Calculated properties

CHI3 (space group P63, No. 173), at 8 GPa / HSE06+D3 / a-axis length: 6.208 angstrom / c-axis lattice parameter: 6.438 angstrom / mass per unit volume: 6.086 g cm⁻³ / nearest-neighbor distance averaged over all atoms: 1.692 angstrom / average distance from the I site to its first coordination shell: 2.097 angstrom
KHgNO3Cl2 (space group P63/mmc) / SevenNet-l3i5 (machine-learned potential) / ΔEf: -0.86 eV/atom
HfGeN2O (space group Cc, No. 9), -1.5% biaxial strain in the (001) plane / mBJ (remark: doubtful) / me*: 1.98 mₑ
Hf5C4O (space group Immm, No. 71) / PBEsol / minimum optical phonon frequency ω_min at the Γ point (imaginary modes negative): 104.3 cm-1